Calculated properties

r²SCAN run on MoHfSb4 in Cm finished: ΔE_f = -0.24 eV/atom
r²SCAN run on MgBa3Ge2O8 in P-3m1 finished: C11 = 166 GPa, C12 = 64.4 GPa, C13 = 37.6 GPa, C33 = 243 GPa, C44 = 39.5 GPa, C14 = 2.9 GPa
r2SCAN+rVV10 shifted to the HSE06 gap run on UTm3K3S8 in R-3m (remark: 4f levels left out) finished: direct absorption onset at α = 1 μm⁻¹ = 2.82 eV, theoretical absorption onset relative to the band gap = 0.07 eV, direct absorption onset at α = 10 μm⁻¹ = 4.69 eV, direct optical absorption coefficient α at λ = 589 nm = 0.00 per μm, photovoltaic efficiency limit of a 0.5 μm film from direct optical transitions = 4.2 %
r²SCAN run on AuV8Ta3 in P3m1 finished: ΔE_f = -0.05 eV/atom
r²SCAN run on Mg4Pd2CuAu in R-3m finished: reflectivity (450 nm) = 66 %, reflectivity (550 nm) = 63 %, reflectivity (633 nm) = 76 %, reflectivity (650 nm) = 80 %
r²SCAN run on Pt3DyB in P4mm finished: PDOS(E_F) of dysprosium 5d orbitals per eV per atom of Dy = 0.18, PDOS(E_F) of platinum 5d orbitals per eV per atom of Pt = 0.084, PDOS(E_F) of boron 2p orbitals per eV per atom of B = 0.11
r²SCAN run on Ti8Si in I4/mmm finished: number of electrons in occupied 3d states per Ti atom = 3.0, mean energy of the filled titanium 3d states measured from the Fermi level = -1.27 eV, number of electrons in occupied 3p states per Si atom = 3.3, mean energy of the filled silicon 3p states measured from the Fermi level = -3.31 eV
r²SCAN run on VTi3 in Cmcm finished: volume = 16.9 Å^3/atom
r2SCAN+rVV10 run on PaIBr in C2/m finished: E_hull = 66 meV atom⁻¹, cohesive energy = 4.42 eV/atom, density = 7.79 g/cm3, E_form (SOC) = -1.148 eV/atom
r2SCAN+rVV10 run on PuPb2Cl8 in C2/m finished: saturation magnetisation μ_0M_s = 0.15 T
r2SCAN+rVV10 run on UHg2Cs2Cl6 in C2/m finished: volume = 34.1 Å^3/atom
r²SCAN run on CoIr3 in Pmm2 finished: volume = 13.6 Å^3/atom